Calculated properties

crystal	system	method	remark	result
gas-phase insertion pathway from NiCl2 + SiH2 to Ni(SiH2Cl)Cl	-	r2SCAN-D4//ωB97X-D3(BJ)	the same calculation in ωB97M-V missed its lab check on transition metals' reaction enthalpies; a species has a lower, rearranged form; the bond is only partly broken in the product	Δ_rH(298 K) -256.3 kJ mol⁻¹
gas-phase reaction Ir(acac)(cod) → Ir(acac) + cod	acac: acetylacetonate, cod: 1,5-cyclooctadiene	ωB97M-V//PBE0-D3(BJ)	not checked against measurements	Δ_rH(298 K) 478.2 kJ mol⁻¹
gas-phase reaction Al(N(CH3)2)2(MeCp) → Al(N(CH3)2)(MeCp) + N(CH3)2	-	CCSD(T)//PBE0-D3(BJ)	not checked against measurements	Δ_rH(298 K) 356.6 kJ mol⁻¹
gas-phase reaction WOI3 → WOI2 + I	-	PBE0-D3(BJ)	not checked against measurements	Δ_rH(298 K) 241.8 kJ mol⁻¹; ΔrS at 298 K, 1 bar 127 J/(mol K)
the gas-phase reaction CH3CH(CH3)CH(CH3)CH3 → CH3CH(CH3)CHCH3 + CH3	-	ωB97M-V//PBE0-D3(BJ)	not checked against measurements	Δ_rH(298 K) 364.0 kJ mol⁻¹
formation of IrI(CO)2 and SiH2IOC(CH3)(CHC(CH3)(O)) from Ir(acac)(CO)2 and SiH2I2 via gas-phase ligand exchange	acac: acetylacetonate	r2SCAN-D4//ωB97X-D3(BJ)	not checked against measurements	Δ_rH(298 K) 66.2 kJ mol⁻¹
gas-phase formation of Ir(NH2NH)(CO)3 and HCl from IrCl(CO)3 and N2H4 by protonolysis	-	r2SCAN-D4//ωB97X-D3(BJ)	the same calculation in ωB97M-V missed its lab check on transition metals' reaction enthalpies	Δ_rH(298 K) 68.7 kJ mol⁻¹
the gas-phase silylation Cu(hfac)(vtms) + SiH4 → Cu(SiH3)(vtms) + Hhfac	Hhfac: hexafluoroacetylacetone (enol), hfac: hexafluoroacetylacetonate, vtms: vinyltrimethylsilane, SiC5H12	r2SCAN-D4//ωB97X-D3(BJ)	not checked against measurements	Δ_rH(298 K) 159.0 kJ mol⁻¹
gas-phase reaction Al(CH2CHCH2)(CH3)2 → AlH(CH3)2 + CH2CCH2	-	optB88-vdW//PBE0-D3(BJ)	the same calculation in ωB97M-V missed its lab check	Δ_rH(298 K) 159.1 kJ mol⁻¹
the gas-phase reaction CH3CH(CH3)NC(CH3)NC(CH3)CH3 → CH3C(CH3)NC(CH3)NH + CH3CHCH2	-	RPBE//PBE0-D3(BJ)	not checked against measurements	Δ_rH(298 K) 41.3 kJ mol⁻¹
gas-phase insertion pathway from ScBr3 + SiCl2 to Sc(SiBrCl2)Br2	-	PW6B95-D3(BJ)//ωB97X-D3(BJ)	the same calculation in ωB97M-V missed its lab check on transition metals' reaction enthalpies; the bond is only partly broken in the product	Δ_rH(298 K) -93.8 kJ mol⁻¹
gas-phase reaction Sc(MeCp)3 + NH3 → Sc(MeCp)2(NH2) + MeCpH	-	ωB97M(2)//PBE0-D3(BJ)	not checked against measurements	ΔH_rxn at 298 K 20.3 kJ mol⁻¹
gas-phase formation of SiHI3 and H2 from SiH2I2 and HI by protonolysis	-	PBE0-D3(BJ)//ωB97X-D3(BJ)	-	Δ_rH(298 K) -66.0 kJ mol⁻¹
the gas-phase oxygen transfer RuO4 + CO → RuO3 + CO2	-	CCSD(T)//ωB97X-D3(BJ)	the same calculation in ωB97M-V missed its lab check on transition metals' reaction enthalpies	Δ_rH(298 K) -147.4 kJ mol⁻¹
gas-phase reaction AlH2(EtCp) → AlH(EtCp) + H	-	optB88-vdW//PBE0-D3(BJ)	not checked against measurements	Δ_rH(298 K) 326.5 kJ mol⁻¹
gas-phase reaction Zr(N(CH3)2)3Cp → Zr(N(CH3)2)2Cp + N(CH3)2	-	rev-vdW-DF2//PBE0-D3(BJ)	not checked against measurements	Δ_rH(298 K) 339.8 kJ mol⁻¹
the gas-phase oxidative addition Co(CH2CHCH2)(CO)2 + Si2H6 → Co(CH2CHCH2)(SiH3)2(CO)2	-	r2SCAN-D4//ωB97X-D3(BJ)	the same calculation in ωB97M-V missed its lab check on transition metals' reaction enthalpies; the bond is only partly broken in the product	Δ_rH(298 K) -73.8 kJ mol⁻¹
gas-phase reaction MoO2I2 → MoO2I + I	-	ωB97M(2)//PBE0-D3(BJ)	not checked against measurements	Δ_rH(298 K) 288.6 kJ mol⁻¹
WCl5 + SiCl4 abstraction channel of the gas-phase WCl6 + SiCl3 reaction	-	r2SCAN-D4//ωB97X-D3(BJ)	the same calculation in ωB97M-V missed its lab check on transition metals' reaction enthalpies; strong spin-orbit coupling is left out	Δ_rH(298 K) -196.5 kJ mol⁻¹
gas-phase reaction CH3CH2CH3 → C2H5 + CH3	-	rev-vdW-DF2//PBE0-D3(BJ)	-	Δ_rH(298 K) 365.4 kJ mol⁻¹
the gas-phase reaction TaCl4(OEt) → TaHCl4 + MeCHO	-	PBE0-D3(BJ)	not checked against measurements	ΔH_rxn at 298 K 221.4 kJ mol⁻¹; molar reaction entropy Δ_rS_m at 298 K and 1 bar 167 J/(mol K)
silyl-transfer reaction SiCl4 + SiH4 → SiH3SiCl3 + HCl in the gas phase	-	CCSD(T)//ωB97X-D3(BJ)	not checked against measurements	Δ_rH(298 K) 86.0 kJ mol⁻¹
vapor-phase conversion of W(CO)5 into W(C2H5)I(CO)5 via CH3CH2I oxidative addition	-	ωB97M-V//ωB97X-D3(BJ)	this method missed its lab check on transition metals' reaction enthalpies	Δ_rH(298 K) -92.0 kJ mol⁻¹; free enthalpy of reaction Δ_rG at 100 °C and 1 bar -28.8 kJ mol⁻¹; free enthalpy of reaction Δ_rG at 200 °C and 1 bar -11.5 kJ mol⁻¹; free enthalpy of reaction Δ_rG at 300 °C and 1 bar 5.7 kJ mol⁻¹; free enthalpy of reaction Δ_rG at 400 °C and 1 bar 22.6 kJ mol⁻¹
gas-phase ligand exchange WH2Cp2 + Al(CH3)3 → WH2(CH3)Cp + Al(CH3)2Cp	-	PW6B95-D3(BJ)//ωB97X-D3(BJ)	not checked against measurements	Δ_rH(298 K) 221.9 kJ mol⁻¹
exchange reaction PtCl2(CO)2(g) + SiH(CH3)3(g) → PtHCl(CO)2(g) + SiCl(CH3)3(g)	-	CCSD(T)//ωB97X-D3(BJ)	not checked against measurements	Δ_rH(298 K) -91.3 kJ mol⁻¹
gas-phase ligand exchange Rh(C2H4)2Cp + AlH3 → RhH(C2H4)2 + AlH2Cp	-	PW6B95-D3(BJ)//ωB97X-D3(BJ)	not checked against measurements	Δ_rH(298 K) 73.2 kJ mol⁻¹
gas-phase protolysis Ir(C2H4)2Cp + HI → Ir(C2H4)2I + CpH	-	r2SCAN-D4//ωB97X-D3(BJ)	the same calculation in ωB97M-V missed its lab check on transition metals' reaction enthalpies	Δ_rH(298 K) 82.9 kJ mol⁻¹
vapor-phase conversion of RhCl(CO)2 into RhH(CH3O)Cl(CO)2 via CH3OH oxidative addition	-	r2SCAN-D4//ωB97X-D3(BJ)	the same calculation in ωB97M-V missed its lab check on transition metals' reaction enthalpies	Δ_rH(298 K) 6.5 kJ mol⁻¹
gas-phase reaction SeEt2 + HF → SeEtF + C2H6	-	ωB97M-V//PBE0-D3(BJ)	not checked against measurements	ΔH_rxn at 298 K 53.4 kJ mol⁻¹; Gibbs energy change on reaction at 298 K and 1 bar 47 kJ mol⁻¹; Gibbs energy change on reaction at 500 K and 1 bar 42 kJ mol⁻¹; Gibbs energy change on reaction at 700 K and 1 bar 38 kJ mol⁻¹
the gas-phase reaction Ir(acac)(CO)2 → Ir(acac)(CO) + CO	acac: acetylacetonate	PBE0-D3(BJ)	not checked against measurements	Δ_rH(298 K) 302.4 kJ mol⁻¹; ΔrS at 298 K, 1 bar 164 J/(mol K)
gas-phase reaction SiH3N(C(CH3)(NCH3))(CH3) → SiH3N(C(CH3)(N))(CH3) + CH3	-	RPBE//PBE0-D3(BJ)	not checked against measurements	Δ_rH(298 K) 291.8 kJ mol⁻¹
the gas-phase protolysis Ru(EtCp)2 + CH3OH → Ru(CH3O)(EtCp) + EtCpH	EtCpH: 1-ethylcyclopentadiene	ωB97M-V//ωB97X-D3(BJ)	this method missed its lab check on transition metals' reaction enthalpies	Δ_rH(298 K) 258.0 kJ mol⁻¹; free enthalpy of reaction Δ_rG at 100 °C and 1 bar 240.3 kJ mol⁻¹; free enthalpy of reaction Δ_rG at 200 °C and 1 bar 236.0 kJ mol⁻¹; free enthalpy of reaction Δ_rG at 300 °C and 1 bar 231.7 kJ mol⁻¹; free enthalpy of reaction Δ_rG at 400 °C and 1 bar 227.6 kJ mol⁻¹